Calculated properties

We ran LAK on r2SCAN geometries on an O atom (bonded to 4 Zn; 2.66 Å from the defect) at interstitial H (charge -1; as a hydroxyl; nearest metals Zn at 2.3 Å, Zn at 2.4 Å, Zn at 2.5 Å, Zn at 2.5 Å and Zn at 2.5 Å) in non-crystalline In-Zn oxide of metal composition In:Zn = 1:3 (remark: such values missed their lab check; a learned potential made the glass; it may ionize in a larger cell; metals trap two of the electrons, and in HSE06 such forms are almost never as stable as charge +1) and found that its quadrupole coupling C_Q of ¹⁷O is 1.87 MHz. We ran harmonic transition-state theory on rev-vdW-DF2 on the reaction H2O2* → 2 OH* on Ir(111) precovered with 1.9 (MeCp) per nm² (surface cell area 1.61 nm²) (remark: this method missed its lab check on clean surfaces' barriers; any barrier to entering the layer is left out; no saddle was found on the path) and found that its log10 of the reaction probability per collision from the gas (300 °C, if the layer doesn't block it) is 0.0. When an O atom (bonded to 1 Ga and 2 Zn at 1.81 to 1.98 Å) (the higher in coupling of 2 such) in amorphous Ga-Zn oxide (Ga:Zn = 1:1) (defect-free, quenched sample 5) is calculated with r2SCAN with semicore states (remark: such values missed their lab check; a learned potential made the glass), the quadrupole coupling C_Q of ¹⁷O is 5.26 MHz. When a N interstitial defect in monoclinic zirconia (total magnetic moment 1 μB for q = +4 and 0 μB for q = +3, metastable configuration at q = +4) is calculated with HISS (remark: one charge is never the lowest (negative U); from an extrapolated curve; such values missed their lab check), the relaxation energy (charge +4, from the geometry of charge +3) is 1.34 eV and the Huang Rhys factor (charge +4, from the geometry of charge +3) is 34. We ran r2SCAN on HSE06 geometries on the Sc–N complex (Sc_Al–N_i) in 2H-aluminum nitride (charge +2, spin 1/2, about Cs symmetry, nucleus: N with 4 Al at 1.84 to 1.91 Å, 3.02 Å from the atom with the most spin, mean of 2 alike) and found that its net spin on the atom (in its Voronoi cell) is 0.017 electrons. When C on Si's site next to Ti on Si's site in 4H-SiC in P63mc (4H polytype, charge 0, on the Si site with 4 C at 1.88 to 1.89 Å, atom: C with 4 C at 1.63 to 1.69 Å, part of the defect) is calculated with r2SCAN ΔSCF (remark: such values missed their lab check), the core-level C 1s binding-energy shift (relative to the mean over C's sites in the perfect crystal) is 3.38 eV, the initial-state part of the C 1s shift (relative to the mean over C's sites in the perfect crystal) is 3.56 eV and the final-state (screening) part of the C 1s shift (relative to the mean over C's sites in the perfect crystal) is -0.18 eV. We ran r2SCAN+rVV10 on α-quartz SiO2(10-10) with 7.6 vicinal silanols per nm², after replacing 2.3 OH per nm² by F (1.31 nm² surface cell) (remark: from a provisional projection) and found that its mean ICOHP of the intact back bonds to O before the modification (surface Si bonded to 1 F of the added atoms) is -9.02 eV and its mean ICOHP of the intact back bonds to O after the modification (surface Si bonded to 1 F of the added atoms) is -9.18 eV. When the band of the symmetric Si-C stretch of CH3 bonded to Si (one mode per cell) at the reacting site after the step O-H* + SiMe3(NMe2) → O-SiMe3* + HNMe2 on bixbyite Y2O3(111) hydroxylated to 3.1 bridging OH groups per nm² (cell area 1.9 nm²) is calculated with r2SCAN+rVV10 (remark: not checked against measurements; the product may have lower forms), the infrared intensity (per cell, field normal to the surface) is 0.2 km/mol. We ran DD-r2SCAN on the P–vacancy complex (P_Si–v_Ge) in zinc blende SiGe (atomically ordered alloy, net magnetization 0 μB/cell (q = -1), 1 μB/cell (q = -2)) (remark: the same atoms are lower as another defect; such values missed their lab check) and found that its vertical photoionization energy (electron release from charge -2) is 0.26 eV and its vertical emission energy if radiative (hole capture at charge -2) is 0.84 eV. When an N vacancy with added F (charge 0; 0.2 Å into the GaN from the interface at the Ga face (0001) of GaN; nearest its centre are F at 0.0 Å, Ga at 1.9 Å and Ga at 1.9 Å) in a stack of polar-oriented GaN with SiO2 overlayers is calculated with PBEsol on HSE06 geometries (remark: atoms' shifts narrowly missed their lab check; one small model of the interface), the initial-state Ga 2p binding-energy shift caused by the defect (one atom 3.1 Å from the defect's centre) is 0.15 eV, the initial-state Ga 2p binding-energy shift caused by the defect (one atom 3.3 Å from the defect's centre) is 0.15 eV, the initial-state Si 2p binding-energy shift caused by the defect (one atom 3.4 Å from the defect's centre) is -0.49 eV, the initial-state N 1s binding-energy shift caused by the defect (one atom 3.4 Å from the defect's centre, the lower in value of 2 sorts there) is 0.15 eV, the initial-state N 1s binding-energy shift caused by the defect (one atom 3.4 Å from the defect's centre, the higher in value of 2 sorts there) is 0.31 eV and the initial-state O 1s binding-energy shift caused by the defect (one atom 3.4 Å from the defect's centre) is -0.30 eV. When In diffusing by the vacancy mechanism in Mo3Al in Pm-3n (substitutional on the Mo site, paired with V_Mo) is calculated with optB86b-vdW on r2SCAN geometries (remark: not checked against measurements; an upper bound; activation energies built on it missed their lab check), the migration barrier (along [010]) is 3.95 eV, the upper bound on the migration barrier (in all three dimensions) is 4.29 eV and the top of the highest hop in which the guest moves (above the lowest guest-vacancy pair) is 2.56 eV. We ran r2SCAN molecular dynamics on one impact of a neutral 25 eV Kr atom on single WSe2 sheet (perpendicular impact 0.1 Å from the topmost W atom, incidence line passing top-layer Se atoms at 1.84 Å and 1.87 Å, substrate T = 0 K, depth referenced to the highest host atom, negative values above it) (remark: one trajectory, not a mean) and found that its kinetic energy of the slab (at 689.7 fs) is 8.35 eV.